* B4 Ho2 Ni5 (C2/m): r2SCAN meta-GGA ρ_calc 8.65 g/cm^3, energy above the convex hull of competing phases 29 meV/atom, DOS at E_F 0.44 per eV per atom
* L10 PdCd: r²SCAN+rVV10 ρ_calc 10.90 g/cm^3, energy above the convex hull of competing phases -59 meV/atom, cohesive energy of the solid 3.34 eV/atom, DOS at E_F 0.23 per eV per atom
* Cu2 Mg1 S1 Si1 Te3 (Cm): r2SCAN meta-GGA ρ_calc 4.90 g/cm^3, energy above the convex hull of competing phases 81 meV/atom, cohesive energy of the solid 3.43 eV/atom
* Be1 Cd1 S2 (Pna2_1): DFT (PBEsol) ρ_calc 4.13 g/cm^3, energy above the convex hull of competing phases 26 meV/atom
* Ag2 Cd1 Ge1 S2 Te2 (C2): r2SCAN meta-GGA ρ_calc 5.51 g/cm^3, energy above the convex hull of competing phases 28 meV/atom, cohesive energy of the solid 2.95 eV/atom
* LaRhCu (Pnma): r2SCAN meta-GGA ρ_calc 8.65 g/cm^3, energy above the convex hull of competing phases 85 meV/atom, cohesive energy of the solid 4.90 eV/atom, DOS at E_F 0.38 per eV per atom
* La4SbTe2 (I-42d): r²SCAN+rVV10 ρ_calc 6.96 g/cm^3, energy above the convex hull of competing phases 29 meV/atom, cohesive energy of the solid 5.02 eV/atom, DOS at E_F 0.58 per eV per atom
* Cu1 K1 O1 (I4/mmm): r²SCAN+U ρ_calc 3.36 g/cm^3, energy above the convex hull of competing phases -60 meV/atom [experiment: Cu1 K1 O1 (KAgO type, I-4m2): density = 3.27 g/cm³ (directly measured density)]
* C1 Mn3 Zn1 (Pm-3m): r2SCAN meta-GGA ρ_calc 6.43 g/cm^3, energy above the convex hull of competing phases -26 meV/atom, cohesive energy of the solid 3.87 eV/atom, DOS at E_F 0.38 per eV per atom
* Ru1 Ta2 W1 (Fm-3m): r2SCAN meta-GGA ρ_calc 16.56 g/cm^3, energy above the convex hull of competing phases -17 meV/atom, cohesive energy of the solid 7.87 eV/atom, DOS at E_F 0.25 per eV per atom
* C5 Mo1 Ti4 (R-3m): r2SCAN meta-GGA ρ_calc 5.68 g/cm^3, energy above the convex hull of competing phases 48 meV/atom, cohesive energy of the solid 7.04 eV/atom, DOS at E_F 0.21 per eV per atom
* Ti(CO3)2 (Pa-3): r2SCAN meta-GGA ρ_calc 2.62 g/cm^3, energy above the convex hull of competing phases 39 meV/atom, cohesive energy of the solid 6.09 eV/atom
* Mg2 Na2 O13 Si5 (C2/m): r2SCAN meta-GGA ρ_calc 2.84 g/cm^3, energy above the convex hull of competing phases 35 meV/atom, cohesive energy of the solid 5.88 eV/atom
* SrMo2O4(AsO4)2 (P21/c): r²SCAN+rVV10 ρ_calc 4.42 g/cm^3, energy above the convex hull of competing phases 31 meV/atom, cohesive energy of the solid 5.20 eV/atom
* NaInSi2O6 (C2/c): r²SCAN+rVV10 ρ_calc 4.18 g/cm^3, energy above the convex hull of competing phases -28 meV/atom, cohesive energy of the solid 5.74 eV/atom [experiment: density = 4.13 g/cm³ (pyroxene, calculated from X-ray cell)]
* K2Zn3SiAs4 (C222): r2SCAN meta-GGA ρ_calc 4.29 g/cm^3, energy above the convex hull of competing phases 30 meV/atom, cohesive energy of the solid 2.67 eV/atom
* Al1 Te4 Y5 (I4/m): r²SCAN+rVV10 ρ_calc 5.65 g/cm^3, energy above the convex hull of competing phases 13 meV/atom, cohesive energy of the solid 4.91 eV/atom, DOS at E_F 0.36 per eV per atom
* Ba2 Ir1 O6 Sc1 (Fm-3m): r2SCAN meta-GGA ρ_calc 7.47 g/cm^3, energy above the convex hull of competing phases -76 meV/atom, cohesive energy of the solid 5.87 eV/atom, DOS at E_F 0.28 per eV per atom
* Ca2 Mn1 O6 Ta1 (P2_1/m): r2SCAN meta-GGA ρ_calc 5.82 g/cm^3, energy above the convex hull of competing phases 15 meV/atom, cohesive energy of the solid 6.27 eV/atom [experiment: CaMn0.5Ta0.5O3 (alloy, orthorhombic perovskite, Pnma): density = 5.811 g/cm³ (X-ray density)]
* Zr2CdTl (Cmmm): r2SCAN meta-GGA ρ_calc 9.47 g/cm^3, energy above the convex hull of competing phases 6 meV/atom, cohesive energy of the solid 3.81 eV/atom, DOS at E_F 0.68 per eV per atom
* La3BiO (Pm-3m): r²SCAN+rVV10 ρ_calc 8.27 g/cm^3, energy above the convex hull of competing phases 101 meV/atom, cohesive energy of the solid 5.31 eV/atom, DOS at E_F 1.01 per eV per atom
* Cu5 Ga2 Pd1 (Pbam): r2SCAN meta-GGA ρ_calc 9.29 g/cm^3, energy above the convex hull of competing phases 34 meV/atom, cohesive energy of the solid 3.84 eV/atom, DOS at E_F 0.32 per eV per atom
* Ag1 Ga1 Se4 Zn2 (I-4): r2SCAN meta-GGA ρ_calc 5.45 g/cm^3, cohesive energy of the solid 3.02 eV/atom
* Hg4 Mg1 Te5 (I-4): r2SCAN meta-GGA ρ_calc 6.92 g/cm^3, energy above the convex hull of competing phases 10 meV/atom, cohesive energy of the solid 1.85 eV/atom